PtIr₃Zr₂Si₄ [P4̄m2], neutral zirconium antisite on the iridium site (4-fold site), 40-atom cell
functional: DFT (r2SCAN)
mean outward relaxation of the nearest neighbours around the defect: 0.213 angstrom
largest atomic shift in the host crystal: 0.214 angstrom

Sc₄Mg₅ [I4/mmm], neutral scandium antisite on the magnesium site (next to 8 Mg and 4 Sc), 27-atom cell
functional: DFT (r2SCAN)
mean outward relaxation of the nearest neighbours around the defect: 0.018 angstrom
largest atomic shift in the host crystal: 0.034 angstrom

In₆PSb₅ [Cm], neutral indium vacancy defect (site 5 of 6), 36-atom cell
functional: DFT (r2SCAN)
mean outward relaxation of the nearest neighbours around the defect: -0.383 angstrom
largest atomic shift in the host crystal: 0.516 angstrom

Ag₄HfMg₅ [P4/mmm], neutral silver vacancy defect (12-fold site), 40-atom cell
functional: DFT (r2SCAN)
mean outward relaxation of the nearest neighbours around the defect: -0.028 angstrom
largest atomic shift in the host crystal: 0.066 angstrom

Hf₃S₃Se₂Te [P3m1], neutral sulfur antisite on the tellurium site, 36-atom cell
functional: r2SCAN+D3(BJ)
mean outward relaxation of the nearest neighbours around the defect: -0.058 angstrom
largest atomic shift in the host crystal: 0.058 angstrom

Co₁₂Nb₂P₇ [P6̄], neutral cobalt antisite on the phosphorus site (next to 9 Co), 42-atom cell
functional: DFT-PBEsol
mean outward relaxation of the nearest neighbours around the defect: 0.120 angstrom
largest atomic shift in the host crystal: 0.200 angstrom

Zr6TiBi2 [P31m], neutral Bi vacancy, 27-atom cell
functional: DFT (r2SCAN)
mean outward relaxation of the nearest neighbours around the defect: -0.084 angstrom
largest atomic shift in the host crystal: 0.350 angstrom

V3FeGaSe8 [R3m], neutral Se vacancy (next to 1 Fe and 2 V), 26-atom cell
functional: DFT (r2SCAN)
mean outward relaxation of the nearest neighbours around the defect: 0.270 angstrom

Ga₄Pd₂RuCa [R3̄m], neutral gallium antisite on the palladium site, 32-atom cell
functional: DFT (r2SCAN)
mean outward relaxation of the nearest neighbours around the defect: -0.081 angstrom
largest atomic shift in the host crystal: 0.299 angstrom

MnRaN₃ [Cmcm], neutral manganese vacancy defect, 30-atom cell
functional: DFT-PBEsol
mean outward relaxation of the nearest neighbours around the defect: 0.389 angstrom
largest atomic shift in the host crystal: 0.618 angstrom

Sn2ZnO3 [Pmmn], neutral O vacancy (next to 2 Sn and 2 Zn), 24-atom cell
functional: r2SCAN+rVV10
mean outward relaxation of the nearest neighbours around the defect: -0.220 angstrom
largest atomic shift in the host crystal: 0.966 angstrom

Rh₆TiHf [P4/mmm], neutral titanium antisite on the hafnium site, 32-atom cell
functional: DFT (r2SCAN)
mean outward relaxation of the nearest neighbours around the defect: -0.040 angstrom
largest atomic shift in the host crystal: 0.042 angstrom

Zn₂RhY₃ [P4/mmm], neutral zinc antisite on the yttrium site (14-fold site), 24-atom cell
functional: DFT (r2SCAN)
mean outward relaxation of the nearest neighbours around the defect: -0.121 angstrom
largest atomic shift in the host crystal: 0.370 angstrom

InAl3N4 [Pm], neutral N vacancy (site 6 of 8), 32-atom cell
functional: DFT (r2SCAN)
mean outward relaxation of the nearest neighbours around the defect: -0.028 angstrom
largest atomic shift in the host crystal: 0.290 angstrom

ZnCu₃Ca₂Ge₄ [P4̄m2], neutral copper vacancy defect (5-fold site), 30-atom cell
functional: DFT (r2SCAN)
mean outward relaxation of the nearest neighbours around the defect: -0.086 angstrom
largest atomic shift in the host crystal: 0.110 angstrom

Au14CuGe [Amm2], neutral Au vacancy (site 3 of 7), 32-atom cell
functional: DFT (r2SCAN)
mean outward relaxation of the nearest neighbours around the defect: 0.004 angstrom
largest atomic shift in the host crystal: 1.076 angstrom